Calculated properties

| compound | symmetry | functional | compression modulus [GPa] | expt. |
|---|---|---|---|---|
| BaIr2BAs | I4mm | r2SCAN | 102 | - |
| ordered Mg2Ge0.5Si0.5 | R-3m | r2SCAN | 57 | - |
| alpha-BaZr(PO4)2 | C2/m | r2SCAN | 61 | - |
| SrAgAl6 | P4/mmm | r2SCAN | 66 | - |
| TaPd5Au2 | I4/mmm | r2SCAN | 185 | - |
| Ca3ScTe4 | Cmmm | r2SCAN+rVV10 | 46 | - |
| Mg3Rh3Bi | R-3m | r2SCAN | 112 | - |
| CaYPtZn | Amm2 | r2SCAN | 66 | - |
| NiCu | C2/m | r2SCAN | 191 | - |
| Sr2La4Bi3O2 | I4/mmm | r2SCAN+rVV10 | 57 | - |
| YbP5 | P21 | r2SCAN | 56 | - |
| PdC10N2H10I2 | C2/m | r2SCAN+rVV10 | 10 | - |
| Sc3S | Cmcm | r2SCAN | 74 | - |
| Ta3WMo8 | Immm | r2SCAN | 262 | - |
| Sr2PtZn3Al4 | P-4m2 | r2SCAN | 66 | - |
| Hf2TlC | P63/mmc | r2SCAN | 138 | - |
| NaPTeO5 | P-1 | r2SCAN | 40 | - |
| FeAl5 | Pmma | r2SCAN | 89 | - |
| type-I clathrate elemental tin | Pm-3n | r2SCAN | 37 | Sn (I41/amd): bulk modulus 58.2 GPa (cast) |
| PdIn2 | Fm-3m | r2SCAN | 90 | - |
| Ti2FeCo | Fm-3m | r2SCAN | 150 | - |
| Y2RhPd3Ga4 | P-4m2 | r2SCAN | 125 | - |
| Rb2NaCrF6 | Fm-3m | r2SCAN+U | 49 | - |
| Y2RhSb | P2_1/m | r2SCAN | 83 | - |
| La3Pd2CuAl3 | P-62m | r2SCAN | 79 | - |
| Y2NiAs | Amm2 | r2SCAN | 91 | - |
| Zr3Zn | P4/mmm | r2SCAN | 100 | - |
| Y4MgPd | F-43m | r2SCAN | 51 | - |
| Zr8ZnC4 | I4/m | r2SCAN | 124 | - |
| Ti2WSi6 | C222 | r2SCAN | 178 | - |
| Nd2As4O9 | P-1 | r2SCAN | 36 | - |
| Mg3TiPt4 | P4/mmm | r2SCAN | 145 | - |